1. Ca2Sc3GaTe8 (Pm, no. 6): optB88-vdW (remark: doubtful: it includes the strain energy of another functional's geometry) formation enthalpy -1.07 eV atom⁻¹
2. Zn4SSe3 (Cm): PBEsol formation enthalpy -0.70 eV atom⁻¹
3. BeZn2CdSeTe3 (Pm): PBEsol formation enthalpy -0.41 eV atom⁻¹
4. ZnAl2SnAs4 (I-42m, no. 121): PET-OMat-S (machine-learned potential) formation enthalpy -0.33 eV atom⁻¹
5. Hf4AlP (I422, no. 97): PBEsol formation enthalpy -0.72 eV atom⁻¹
6. PtPbF6 (R-3, no. 148): PET-MAD-S 1.6 (machine-learned potential) formation enthalpy -1.98 eV atom⁻¹
7. CdZn5STe3Se2 (Cm): PBEsol formation enthalpy -0.51 eV atom⁻¹
8. TlTeO3F (P2_1/m, no. 11): r2SCAN+D3(BJ) formation enthalpy -1.19 eV atom⁻¹
9. CaGe4O9 (C2, no. 5): WC (remark: doubtful: it includes the strain energy of another functional's geometry) formation enthalpy -1.92 eV atom⁻¹
10. Be2Si2Bi3Sb (C2): r2SCAN formation enthalpy 0.23 eV atom⁻¹
11. InAl3N2As2 (Cm, no. 8): HSE06 (remark: doubtful: it includes the strain energy of another functional's geometry) formation enthalpy -0.46 eV atom⁻¹
12. ZrIrGe (P-6m2, no. 187): r2SCAN formation enthalpy -0.87 eV atom⁻¹
13. CsSnCl2Br (Cm, no. 8): PBEsol+D3 formation enthalpy -1.80 eV atom⁻¹
14. Ga5Al3P8 (R3m, no. 160): HSE06 formation enthalpy -0.60 eV atom⁻¹
15. V2S3Se (Pm, no. 6): LDA (remark: doubtful: it includes the strain energy of another functional's geometry) formation enthalpy -1.02 eV atom⁻¹
16. CuGeAs2 (I-42d): optPBE-vdW formation enthalpy 0.02 eV atom⁻¹